* vacuum-separated ZrO2 (010) slab containing 6 cation layers and constructed from the monoclinic structure (space group P21/c), 2 F in place of one O, substitution density 2 per 27 Å² on each surface: r²SCAN+rVV10 (remark: not checked against measurements) cation interlayer distance d_1,2, counted from the surface and averaged over the two sides of the slab 2.636 angstrom, cation interlayer distance d_2,3, counted from the surface and averaged over the two sides of the slab 2.619 angstrom, cation interlayer distance d_3,4, counted from the surface and averaged over the two sides of the slab 2.618 angstrom
* polar o-phase (Pca21) Hf0.5Zr0.5O2 (111) film with 5 layers of metal ions and vacuum on both sides, polar axis c, Hf and Zr in alternate planes, at -3% biaxial strain, with 1 × (OH⁻ added on the positive face and H⁺ added on the negative face) per 43 Å² cell: r²SCAN+rVV10 (remark: not checked against measurements) interlayer spacing between cation layers 1 and 2 (numbered from the positively polarized surface) 3.028 angstrom, interlayer spacing between cation layers 2 and 3 (numbered from the positively polarized surface) 3.015 angstrom, interlayer spacing between cation layers 3 and 4 (numbered from the positively polarized surface) 3.028 angstrom, interlayer spacing between cation layers 4 and 5 (numbered from the positively polarized surface) 3.021 angstrom
* polar o-phase (Pca21) HfO2 (010) film with 6 layers of metal ions and vacuum on both sides, polar axis along c, under -1.5% biaxial strain, clean surfaces: r²SCAN+rVV10 (remark: not checked against measurements) cation interlayer distance d_1,2, counted from the surface and averaged over the two sides of the slab 2.603 angstrom, cation interlayer distance d_2,3, counted from the surface and averaged over the two sides of the slab 2.703 angstrom, cation interlayer distance d_3,4, counted from the surface and averaged over the two sides of the slab 2.362 angstrom
* freestanding (010)-oriented brookite (Pbca) TiO2 film 5 cation layers thick, Miller indices referred to a 9.2 × 5.4 × 5.1 Å cell, clean surface: r²SCAN+rVV10 (remark: not checked against measurements) cation interlayer distance d_1,2, counted from the surface and averaged over the two sides of the slab 2.693 angstrom, cation interlayer distance d_2,3, counted from the surface and averaged over the two sides of the slab 2.722 angstrom